Computed values

NbMoW₅ in Cm / MACE-MPA-0 (machine-learned potential) / G_H 135.7 GPa / modulus of elasticity (Hill average) 359.4 GPa / elastic tensor component C11 513.7 GPa / elastic tensor component C12 247.5 GPa / elastic tensor component C13 264.2 GPa / elastic tensor component C33 500.3 GPa
2H-SiC in P63mc / LDA / G_H 198.3 GPa / modulus of elasticity (Hill average) 461.9 GPa / elastic tensor component C11 531.1 GPa / elastic tensor component C12 108.7 GPa / elastic tensor component C13 52.11 GPa; vs experimental value: SiC (6H, P63mc): shear modulus 194 GPa (ceramic, representative of fully dense polycrystal); SiC (α, P63mc): Young's modulus 420 GPa (ceramic, pressureless sintered, about 96-99% dense, with sintering additives)
Na₂TlAsO₄ in I4̄2m / SevenNet-l3i5 (machine-learned potential) / G_H 14.92 GPa / modulus of elasticity (Hill average) 39.98 GPa / elastic tensor component C11 82.63 GPa / elastic tensor component C12 31.57 GPa / elastic tensor component C13 35.80 GPa / elastic tensor component C33 37.88 GPa
ScFeMo₄ in C2/m / PET-OMat-S (machine-learned potential) / G_H 48.45 GPa / modulus of elasticity (Hill average) 133.2 GPa / Voigt-Reuss-Hill Poisson ratio ν_VRH 0.375 / longitudinal sound velocity v_l (polycrystalline) 5.346 km s⁻¹ / speed of sound (shear waves, polycrystal) 2.392 km s⁻¹ / elastic Debye temperature θ_D 319.9 K